{"compound": "amorphous TiO2 network", "system": "reaction Ti-O + CH3OH → Ti-OCH3 + H-O of one molecule with one Ti-O bond, prior to adsorption, one representative bond of length 1.97 Å between the Ti to be attacked (bound to 6 O) and the leaving O (bound to 3 Ti, at 102° and 145° to the bond)", "method": "r²SCAN+rVV10", "remark": "a learned potential made the glass", "Bader charge of the attacked Ti [e]": 2.37, "Bader charge of the leaving O [e]": -1.15}